tetragonal (P42/nmc) ZrO2, clamped to the polar phase's (011) plane at -2% biaxial strain, in its own lowest orientation | DFT (LDA) (remark: the same calculation in r2SCAN+rVV10 missed its lab check) | energy difference from the polar Pca2_1 film, E − E_film(Pca2_1) -8.8 meV per formula unit
In-Ga-Zn oxide (amorphous, 4:1:1 metal atomic ratio), O atom (neighbours Zn at 1.96 Å (which has 5 O), In at 2.04 Å (5 O), In at 2.06 Å (6 O); 3.15 Å from the defect) at an O vacancy holding one H (charge -1; as H on metal; the missing O was bonded to 3 In; nearest metals In at 1.4 Å, In at 2.2 Å, In at 2.6 Å, In at 3.6 Å and Ga at 3.8 Å) | DFT-r2SCAN (remark: such values missed their lab check; a learned potential made the glass; metals trap two of the electrons, and in HSE06 such forms are almost never as stable as charge +1; includes a lasting rearrangement of the glass) | nuclear quadrupole coupling constant C_Q of ¹⁷O 5.47 MHz | asymmetry ηQ of the quadrupole coupling tensor 0.27
gas-phase dissociative electron attachment e⁻ + CoCp(py) → Co(py) + Cp⁻, py: pyridine | r2SCAN-D4//ωB97X-D3(BJ) (remark: not checked against measurements) | 0 K thermochemical limit for the reaction 2.10 eV
a-Si3N4 (NH2 areal density = 4.3 nm⁻², NH areal density = 4.3 nm⁻²), etch step (*N)2SiF2 + HF(g) + NH3(g) → (*N)SiF3 + *NH + NH3(g) (HF breaking the Si-N back bond, with NH3 as the proton's relay; once the site has reacted with 1 HF), Si center, neighbors before reaction F (1.59 Å), F (1.61 Å), N (1.73 Å) and N (1.75 Å), scission of the 1.75 Å bond, 1.16 nm² cell | RPBE//r2SCAN+rVV10 (remark: not checked against measurements; a proton is already shared or passed in the adsorbed state; one patch of a glass that a learned potential made; one site of one small amorphous model; the surface is metastable, as it has a lower form) | combined adsorption energy E_ads of both molecules in the pre-reaction complex (negative if favourable) -0.50 eV
dissociation of aqueous [Sn(H2PO4)(OH)3(H2O)2] into H⁺ and [Sn(HPO4)(OH)3(H2O)2]⁻, ligand, in any protonation state: phosphate | ωB97M-V/C-PCM//B3LYP-D4 with no outer waters and a literature proton hydration energy (remark: the same calculation in ωB97M-V/SMD missed its lab check) | ionisation constant pKa at 25 °C 0.0
a-In-Si-O (In:Si = 14:1) containing an H_i defect | HSE06 (relaxed in HSE06) (remark: a learned potential made the glass; not checked against measurements) | σ(Em,min) over sites, proton hop to another O, q = +1 0.14 eV
glassy Ga2O3, Ga atom (bonded to 4 O at 1.82 to 1.86 Å), non-defective cell, melt-quench realization 7 | LAK on r2SCAN geometries (remark: such values missed their lab check; a learned potential made the glass; the sign means little, as η is near 1) | ⁷¹Ga C_Q 10.8 MHz
clean (10-10)-oriented AlN surface, reacted Sn(NMe2)4 (split into C4H12N2Sn (on Al and N), C2H6N (on Al and N) and C2H6N (on Al)), coverage 0.59 × 10¹⁴ cm⁻² | r2SCAN on r2SCAN+rVV10 geometries (remark: other products may be lower) | ΔVL on adsorption with respect to the adsorbate-free substrate -0.45 eV
wet chemical oxidation of the Ge-Si bond in SiGe (cluster model GeH(OH)2-SiH3) by HO2⁻ in water, 1 M etchant, +3 explicit H2O, multi-step oxidation | B3LYP-D4/C-PCM (remark: this method missed its lab check; ωB97M-V's barriers for Ge and SiGe are far above those from measured etch rates) | free energy rise between the two structures that determine the ωB97M-V barrier (25 °C) 34.1 kJ mol⁻¹
wurtzite GaN in P63mc, Fe on Ga's site next to interstitial N, charge -1, spin 3/2, about Cs symmetry, nucleus: Ga with 4 N at 1.91 to 1.98 Å, 3.24 Å from the atom with the most spin, mean of 2 alike | DFT-HSE06 | nuclear quadrupole coupling constant (NQCC) of gallium-69 -13.5 MHz | asymmetry of the EFG tensor 0.46 | net unpaired spin inside the atomic Voronoi polyhedron 0.005 electrons | PAW-sphere s spin population of the atom 0.001 electrons | PAW-sphere p spin population of the atom 0.002 electrons | d-orbital spin population in the atom's PAW sphere 0.001 electrons
In-Ga-Zn oxide (amorphous, 2:1:2 metal atomic ratio), H atom (neighbours Zn at 1.64 Å (which has 3 O), Zn at 1.80 Å (3 O); nearest O at 2.85 and 2.92 Å) at an O vacancy holding one H (charge 0; as H on metal; the missing O was bonded to 1 In and 3 Zn; nearest metals Zn at 1.8 Å, Zn at 2.3 Å, Zn at 2.3 Å, In at 3.1 Å and Zn at 3.6 Å) | HSE06 on r2SCAN geometries (remark: a learned potential made the glass; this form is never the stable one in HSE06) | integrated s spin density within the atom's PAW sphere 0.016 electrons
gaseous Ni(CO)(PH3), name: carbonyl(phosphine)nickel | binary-encounter-Bethe (BEB) theory on G0W0 levels//ωB97X-D3(BJ) (remark: not checked against measurements) | maximum total electron-impact ionization cross section 13.5 Å² | electron energy at the ionization cross section maximum 86 eV